r²SCAN (our DFT code, on a learned potential's structure, mesh ang: 45) run on Σ19(116) GB of W decorated with B in interstice 2 finished: segregation energy per point defect = -3.89 eV, interfacial energy of the grain boundary = 0.78 J/m^2
HSE06 (VASP, unrelaxed) run on Sb-on-Ge defect in atomic layer 4 (site 3, next to 1 Ge and 3 Si atoms) of the Si₀.₅Ge₀.₅/amorphous Ti₀.₅₀(Si,Ge)0.50 junction, sample 6 finished: E_seg (bulk → site) = -0.49 eV, n-SBH change = -0.780 eV
the mean of r²SCAN and BEEF-vdW run on oxygen adsorbed on Re(0001) with a subsurface Ag layer finished: oxygen adsorption energy (θ = 1/4 ML) = -3.57 eV, perpendicular O vibrational frequency at 1/4 ML = 496 1/cm, energy change ΔE for reversing the order of the top two layers beneath an oxygen adlayer = 0.25 eV per atom
r²SCAN (our DFT code, free layers: 2, k points: 12, layers: 4, vacuum ang: 18) run on O₂ interacting with the +2%-strained Ru(0001) slab carrying 3/4 ML of chemisorbed oxygen finished: activation barrier for dissociation of O₂ = 0.03 eV, reaction energy for dissociative O₂ adsorption = -3.67 eV, work function Φ before O₂ reaches the surface = 6.40 eV
r2SCAN meta-GGA run on sample 3 of the contact of amorphous Ni₀.₅₀Si₀.₅₀ on silicon with Si replaced by S at plane 1, site 1 (4 Si neighbours) finished: excess volume introduced by the dopant = 3.01 Å^3, residual energy (dopant removed) = 0.00097 eV, unrecovered volume change after removing the dopant (magnitude) = 0.59 Å^3
RPA (VASP, free layers: 2, layers: 4) run on O adlayer on a monolayer Al film atop Os on the Pd(111) substrate finished: energy of adsorption of additional oxygen from 1/2 up to 1 monolayer coverage = -5.36 eV
r²SCAN (VASP, relaxed, k points: 3) run on B for Si in plane 1 (site 5, with 1 Ti and 4 Si as neighbours) at a contact of amorphous Ti0.50Si0.50 on Si, wide sample 6 finished: E_seg (bulk → site) = -0.57 eV, n-SBH change = 0.069 eV, excess volume introduced by the dopant = -10.6 Å^3
LDA (SIESTA, on a learned potential's structure, basis: double-ζ polarised, grid ry: 400, mesh ang: 28, reach ang: 12, transmission mesh ang: 130) run on a (10-13) grain boundary in Ru with C in hole 1 and its tight atom taken out finished: grain boundary specific resistivity = 0.594 fΩ m²
PET-MAD (a learned potential) run on As hopping along Si⁴⁺-O-Si⁴⁺ in amorphous SiO2, model A (across 1: Si-O-Si 119°) finished: formation energy (reference: atom in c-Si) = 3.95 eV
the mean of r²SCAN and BEEF-vdW run on oxygen on a monolayer of Ir on Au(111) finished: oxygen adsorption energy (θ = 1/4 ML) = -3.06 eV, energy change ΔE for reversing the order of the top two layers beneath an oxygen adlayer = 0.78 eV per atom
HSE06 (VASP, on a learned potential's structure, coarse mesh) run on Σ3(112) grain boundary in Mo with O at interstitial site 2 finished: segregation energy per point defect = -1.97 eV, interfacial energy of the grain boundary = -1.73 J/m^2
HSE06+SOC run on S-doped Si₀.₅Ge₀.₅/a-Ti₀.₅₀(Si,Ge)0.50 junction (wide sample 6, dopant on Si site 3 in layer 3, 4 neighboring Si) finished: E_seg (bulk → site) = -0.97 eV, n-SBH change = -0.398 eV